{"formula": "K5PS", "sg": "P4/mmm", "xc": "PET-OMat-S (machine-learned potential)", "bulk modulus B [GPa]": 16}
{"formula": "Hf6MoWCo4", "sg": "I4/mmm", "xc": "DFT-PBEsol", "bulk modulus B [GPa]": 177}